Calculated properties

r2SCAN+rVV10 predicts that the (100) surface of In2ZrSe3 (space group P21/m) has a γ_surf of 0.25 J/m².
r2SCAN meta-GGA predicts that the (210) surface of Pd4InSb (space group Pnma) has a γ_surf of 1.04 J/m².
r2SCAN meta-GGA gives the (40-3) surface of Mo13O33 (space group C2) a γ_surf of 0.74 J/m².
r2SCAN meta-GGA predicts that the (101) surface plane of triclinic Ca₁₆TiSi₇O₃₂ (space group No. 1) has a γ_surf of 1.00 J/m².
r2SCAN meta-GGA predicts that the (310) surface of Ho2CdGe2 (space group P4/mbm) has a γ_surf of 1.17 J/m².
r2SCAN meta-GGA gives the (0001) surface plane of Ni3TeO6-type Mn₂FeWO₆ a γ_surf of 0.64 J/m².
r2SCAN meta-GGA predicts that the (310) surface plane of tetragonal BiScO₄ (space group No. 109) (remark: may be polar) has a γ_surf of 1.21 J/m².
r2SCAN meta-GGA gives the (230) surface plane of orthorhombic Cu₂CdGeTe₂S₂ (space group No. 31) (remark: perhaps lowered by a distortion) a γ_surf of 0.27 J/m².
r2SCAN meta-GGA predicts that the (131) surface of Zr5Bi (space group Cmmm) has a γ_surf of 1.32 J/m².
r2SCAN meta-GGA predicts that the (110) surface plane of tetragonal Ta₄ZnB (space group No. 125) has a γ_surf of 3.22 J/m².
r2SCAN meta-GGA gives the (100) surface plane of tetragonal CuInSnSe₄ (space group No. 82) a γ_surf of 0.40 J/m².
r2SCAN meta-GGA gives the (011) surface plane of orthorhombic Y₂Ni₂Ga (space group No. 71) (NSP calculation) a γ_surf of 1.36 J/m².
r2SCAN meta-GGA gives the (11-21) surface of LaHSiO3 (space group P-62c) (remark: perhaps lowered by a distortion) a γ_surf of 1.19 J/m².
r2SCAN+U predicts that the (211) surface plane of orthorhombic Ti₂VO₄ (space group No. 43) (remark: may be polar) has a γ_surf of 1.61 J/m².
r2SCAN meta-GGA predicts that the (101̄0) surface plane of hexagonal CrAs (space group No. 194) has a γ_surf of 1.38 J/m².
r2SCAN meta-GGA predicts that the (211) surface of HfPd3 (space group Pm-3m) has a γ_surf of 2.03 J/m².
r2SCAN meta-GGA predicts that the (130) surface plane of orthorhombic CeIrZn₂ (space group No. 63) has a γ_surf of 1.36 J/m².
r2SCAN meta-GGA predicts that the (211) surface plane of cubic Pt₇In (space group No. 225) has a γ_surf of 1.69 J/m².
r2SCAN meta-GGA gives the (210) surface of ZrMoSi (space group Pnma) a γ_surf of 2.24 J/m².
r2SCAN meta-GGA gives the (312) surface plane of tetragonal SrIr₂Al₉ (space group No. 141) a γ_surf of 1.12 J/m².
r2SCAN meta-GGA gives the (10-1) surface of KBa7Sr8O16 (space group C2/m) a γ_surf of 0.49 J/m².
r2SCAN+rVV10 predicts that the (102) surface plane of tetragonal ordered Mg₀.₂₅Hg₀.₇₅Te (space group No. 121) has a γ_surf of 0.31 J/m².
r2SCAN meta-GGA predicts that the (110) surface plane of tetragonal NiTa₂O₆ (space group No. 136) has a γ_surf of 1.09 J/m².
r2SCAN meta-GGA predicts that the (110) surface plane of cubic Co₇ZnSi₁₆ (space group No. 225) (NSP calculation) has a γ_surf of 1.77 J/m².